{"formula": "K2PtTe2", "sg": "Immm", "xc": "the study of doping limits (r²SCAN+rVV10, against HSE06's band edges)", "p-type doping limit above the valence-band top [eV]": -0.89, "n-type doping limit below the conduction-band bottom [eV]": -0.24}
{"formula": "MoTeS", "sg": "Pnnm", "xc": "the study of doping limits (r²SCAN+rVV10, against HSE06's band edges)", "p-type doping limit above the valence-band top [eV]": -0.76, "n-type doping limit below the conduction-band bottom [eV]": -1.05}
{"formula": "MgCd2ZnTe4", "sg": "I-4", "xc": "the study of doping limits (r²SCAN, against HSE06's band edges)", "p-type doping limit above the valence-band top [eV]": -0.08, "n-type doping limit below the conduction-band bottom [eV]": -0.05}
{"formula": "K4Mg3ZnP4", "sg": "P-42m", "xc": "the study of doping limits (r²SCAN, against HSE06's band edges)", "p-type doping limit above the valence-band top [eV]": -0.21, "n-type doping limit below the conduction-band bottom [eV]": 0.14, "higher doping limit [eV]": 0.14}